Ru5Zn2Se10S2 in Pca21 was studied in r²SCAN, where its compression modulus equals 129 GPa.

Bi5La3O8Te4 in P4mm was studied in r²SCAN+D4, where its ρ equals 8.37 g cm⁻³ and its energy relative to the most stable decomposition products equals 39 meV/atom.

SnMgLi2 in F-43m was studied in HSE06, where its calculated bandgap energy equals 0.08 eV.

BiPbTe4 in P-3m1 was studied in HSE06, where its calculated bandgap energy equals 0.77 eV.

Within r²SCAN, CaMoF3 in Pm-3m is found to have a ρ of 3.80 g cm⁻³ and a cohesive energy of the solid of 4.33 eV/atom.

Ti7Ni2Sb8 in Cm was studied in r²SCAN, where its E_f equals -0.47 eV/atom.

MnOF in Pmmn was studied in r²SCAN+rVV10, where its ρ equals 4.60 g cm⁻³, its cohesive energy of the solid equals 4.79 eV/atom and its Fermi-level density of states equals 0.278 per eV per atom.

Within GGA-PBE, LaIrGa in P4/nmm is found to have a ρ of 9.74 g cm⁻³, a cohesive energy of the solid of 5.44 eV/atom and a Fermi-level density of states of 0.77 per eV per atom.

Within r²SCAN, Pb2BaF6 in P-3m1 is found to have a calculated min. direct gap of 5.25 eV.

CrLuSe3 in Pnma was studied in r²SCAN+rVV10, where its calculated bandgap energy equals 0.30 eV.

Lu8B18O27Cl24 in R3 was studied in r²SCAN+rVV10, where its compression modulus equals 27 GPa.

Cs2SbBrCl4 in Cm was studied in HSE06, where its calculated bandgap energy equals 3.81 eV.

MnTlO3 in C2/m was studied in r²SCAN+U, where its E_f equals -1.36 eV/atom.

ThSnBr6 in P-6 was studied in r²SCAN+rVV10, where its calculated bandgap energy equals 2.76 eV.

Cu2CsF7 in Pmc21 was studied in r²SCAN, where its magnetic moment per atom equals 0.00 μB/atom.

Fe2TeSe3 in Pm was studied in r²SCAN, where its modulus of elasticity in shear equals 91 GPa and its Young modulus equals 216 GPa.

Within r²SCAN, Cu2Sr3H9 in P-3m1 is found to have a volume of 11.1 Å³/atom.

Within r²SCAN+rVV10, RbTl3S4 in P4/mcc is found to have a volume of 26.6 Å³/atom.

Cr2BaF7 in C2 was studied in r²SCAN, where its volume equals 13.4 Å³/atom.

Within r²SCAN+U, V3LiCs2F12 in R-3m (remark: the magnetic order is undecided) is found to have a magnetic moment per atom of 0.33 μB/atom.

ULi4K2O6 in P-3m1 was studied in r²SCAN, where its E_f equals -2.31 eV/atom.

Experimentally, VCl2 (P-3m1) has a Néel temperature of 35.8 K. Within r²SCAN+U+rVV10 fit to orders, Monte Carlo, VCl2 in Pnn2 (transition: Néel) is found to have a T_N (fit to magnetic configurations) of 185 K.

CoTi3B2 in Amm2 was studied in r²SCAN, where its largest atom-resolved magnetic moment equals 1.52 μ_B, its saturation magnetisation μ_0M_s equals 0.14 T, its unsigned degree of spin polarisation at EF equals 25 % and its FM stabilisation energy against the most favourable competing order equals 0.0 meV per magnetic atom.

PbZn2O4 in Fd-3m was studied in r²SCAN, where its modulus of elasticity in shear equals 40 GPa and its Young modulus equals 111 GPa.